DFT results

tetragonal Tl2AlF5 (P4/mmm) by r2SCAN meta-GGA -> calculated band gap 4.2 eV
tetragonal Pt4AlSi (P4/nmm) by r2SCAN meta-GGA -> volume 16 Å³/atom
hexagonal RbYO2 (P6_3/mmc) by GGA-PBE -> density 4.92 g/cm³, energy above competing phases -81 meV/atom, cohesive energy 5.49 eV/atom
orthorhombic vanadium(III) oxyfluoride (Pmn2_1) by r2SCAN meta-GGA -> magnetic moment 0.7 μB/atom
orthorhombic Cs2Pd3Se4 (Fmmm) by HSEsol -> calculated band gap 1.8 eV
orthorhombic ScNi4Si (Cmmm) by r2SCAN meta-GGA -> calculated band gap 0.0 eV
KAlSi2S6 (P1) by G0W0 from r2SCAN -> calculated excess of the least direct gap over the band gap by G0W0, before the exciton 0.08 eV
Li3SrOsN3 (R-3) by r2SCAN meta-GGA -> calculated band gap 0.2 eV